Pd2SbTe [P-6m2] was studied in r2SCAN, where its C11 equals 149 GPa, its C12 equals 103 GPa, its C13 equals 79.5 GPa, its C33 equals 157 GPa and its C44 equals 30.2 GPa.

C12H7NO3 [P-1] was studied in r2SCAN+rVV10, where its n-type DOS effective mass equals 5.0 m_0, its effective density of states in the conduction band at room temperature equals 2.8e+20 cm^-3, its energy separation to the next conduction band equals 0.12 eV, its valence-band hole effective mass equals 8.3 m_0, its effective hole mass for density of states calculations equals 8.5 m_0 and its effective valence band density of states (300 K) equals 6.2e+20 cm^-3.

Ag4Au3In [Immm] was studied in r2SCAN, where its ωp equals 6.99 eV, its root mean square (RMS) electron velocity on the Fermi surface equals 11.7 ×10⁵ m/s, its bulk resistivity × electron mean free path equals 12.2 ×10⁻¹⁶ Ω m², its ωp,min equals 6.14 eV, its maximum Drude plasma frequency equals 7.40 eV and its figure of merit ρλ along the optimal transport axis equals 10.9 ×10⁻¹⁶ Ω m².

BaMn(CO3)2 [R-3] was studied in r2SCAN+U, where its C15 equals -9.3 GPa.